Simulation summary

Within r²SCAN with HSE06 band edges, interstitial Pd in vysotskite (PdS) (remark: further charges may be stable) is found to have an unpaired-electron count n_unp at a net charge of +3 of 1 and an unpaired-electron count n_unp at a net charge of +1 of 1.

A vacancy on the Ca sublattice in devitrite (Na2Ca3Si6O16) (Wyck. 2i, x/a = 0.47, y/b = 0.62, z/c = 0.62) was studied in r²SCAN with HSE06 band edges, where its unpaired-electron count n_unp at a net charge of +2 equals 0.00, its unpaired-electron count n_unp at a net charge of +1 equals 1, its unpaired-electron count n_unp at a net charge of 0 equals 0.00, its unpaired-electron count n_unp at a net charge of -1 equals 1 and its unpaired-electron count n_unp at a net charge of -2 equals 0.00.

Zr substituting for La in perovskite LaRhO3 was studied in r²SCAN with HSE06 band edges (remark: further charges may be stable), where its unpaired-electron count n_unp at a net charge of +1 equals 0.00 and its unpaired-electron count n_unp at a net charge of 0 equals 1.

Within r²SCAN with HSE06 band edges, a vacancy on the Ba sublattice in Ba2LaSbO6 (R-3, No. 148) (remark: further charges may be stable) is found to have an unpaired-electron count n_unp at a net charge of +2 of 0.00, an unpaired-electron count n_unp at a net charge of -1 of 1 and an unpaired-electron count n_unp at a net charge of -2 of 0.00.